First-principles data

HSE06 on r²SCAN geometries run on amorphous In-Ga-Zn oxide (In:Ga:Zn = 1:1:2), Zn atom (bonded to 4 O at 1.91 to 2.08 Å), defect-free, quenched sample 1 (remark: such values missed their lab check; a learned potential made the glass) finished: quadrupole coupling C_Q of ⁶⁷Zn = 20.9 MHz
r²SCAN+rVV10 run on a-Si:H supercell of composition H12Si108 (hydrogen atomic fraction 10%), reaction Si-Si + HF → Si-F + H-Si of one molecule with one Si-Si bond, at one 2.49 Å bond picked for a low transition state, with the attacked Si bonded to 4 Si, and the leaving Si to 4 Si at angles of 82°, 111° and 132° to the bond (remark: not checked against measurements; a learned potential made the glass; some cells of the glass have a lower form) finished: energy of the molecule beside the bond before it reacts (relative to the free gas and the empty glass) = -0.22 eV
ωB97X-D3(BJ) run on bimolecular gas-phase exchange SiH2I2 + AlH3 → SiH3I + AlH2I finished: Si-H distance (new bond in the first product) = 1.48 Å, Si-H Mayer bond order (new bond in the first product) = 0.95, Hirshfeld charge on the Si in the first product = 0.28 e, Al-I distance (new bond in the second product) = 2.45 Å, Al-I Mayer bond order (new bond in the second product) = 1.20, Hirshfeld charge on the Al in the second product = 0.46 e
harmonic transition-state theory on optB88-vdW//rev-vdW-DF2 run on the reaction CH3OH* → CH3* + OH* on Mo(321) (remark: the same calculation in rev-vdW-DF2 missed its lab check on barriers) finished: log10 of the forward rate constant in s⁻¹ (200 °C) = 7.0, log10 of the forward rate constant in s⁻¹ (300 °C) = 8.2, log10 of the forward rate constant in s⁻¹ (400 °C) = 9.1, log10 of the backward rate constant in s⁻¹ (300 °C, per site at unit coverages) = -12.9, log10 of the reaction probability per collision from the gas (300 °C) = -0.1
r²SCAN run on Pca2₁ ZrO2 with Al on 6.25% and Ta on 6.25% of the cation sites, (001) film at 0% biaxial strain, one quasi-random Zr28Al2Ta2O64 cell, single domain, axis 1 the long one and 3 along the polarization as counted from fluorite (remark: not checked against measurements) finished: elastic constant C44 = 81 GPa, elastic constant C55 = 58 GPa, elastic constant C66 = 104 GPa
r²SCAN ΔSCF run on amorphous In-Ga oxide (In:Ga = 1:1), Ga atom (neighbours O at 1.79, 1.85 and 1.87 Å; H at 1.65 Å; nearest metal Ga at 2.83 Å; 1.65 Å from the defect) at an O vacancy holding two H (charge +2; as one H on metal and a hydroxyl; the missing O was bonded to 1 In and 2 Ga; nearest metals In at 2.0 Å, Ga at 2.2 Å, Ga at 2.2 Å, Ga at 3.2 Å and In at 3.3 Å) (remark: not checked against measurements; a learned potential made the glass; the structure isn't a minimum in HSE06; without the cell's charged background, about 0.2 eV higher per unit of positive charge) finished: core-level Ga 2p binding-energy shift (relative to its element's mean in the defect-free film) = 0.14 eV
HSE06 run on V_O near the interface of Al2O3 with cation-terminated In0.5Ga0.5As(001), 5.8 Å into the amorphous Al2O3 from interface 2, the lower cation-terminated (001) face of In0.5Ga0.5As against Al2O3, at a site bonded to 3 Al (remark: one site in one model; a nearby site is lower; a lower state of another sort isn't counted; not converged with the cell's size; a lower structure may be missing; this method missed its lab check; includes rebonding) finished: mass-weighted displacement ΔQ between the charge states (+2/0) = 15.8 amu^½ Å
r²SCAN+rVV10 run on Ga/Ta-codoped HfO2 in the antipolar Pbca phase, 12.5 cation% Ga and 12.5 cation% Ta, stress-free, one quasi-random Hf24Ga4Ta4O64 cell (remark: not checked against measurements) finished: energy relative to the polar Pca21 phase = 7.9 meV per formula unit
r²SCAN run on amorphous phase of In-Ga-Zn-O with 1:2:1 cation stoichiometry, O atom (bonded to 1 In, 2 Ga and 1 Zn; 2.72 Å from the defect) at interstitial H (charge +1; as a hydroxyl; nearest metals Ga at 2.5 Å, In at 2.7 Å, Zn at 2.7 Å, In at 2.9 Å and Ga at 2.9 Å) (remark: such values missed their lab check; a learned potential made the glass) finished: quadrupole coupling C_Q of ¹⁷O = 4.54 MHz, field-gradient asymmetry η = 0.35
r²SCAN run on an extra Mg atom in organosilicate glass (SiCOH) with CH2 as a quarter of its bridges, mean over cells' lowest sites (remark: not checked against measurements; the glass is a bond-switching model) finished: transition level above valence band (+2/0) = 2.53 eV
r²SCAN-D4/SMD//B3LYP-D4 run on the aqueous reaction H2O2 + GeHF2(GeH3) → H2O + GeHF2(OGeH3), undissociated molecules at 1 mol/L in pure water, no explicit solvent (remark: checked against only a few measurements) finished: Gibbs energy of reaction at 25 °C = -362.6 kJ/mol
PBEsol run on wurtzite Ga0.75Sc0.25N with O on 6.25% of the anion sites and compensating vacancies on 2.08% of the cation sites, stress-free, one quasi-random Ga35Sc12N45O3 cell (remark: not checked against measurements) finished: electromechanical coupling kt² = 7.3 %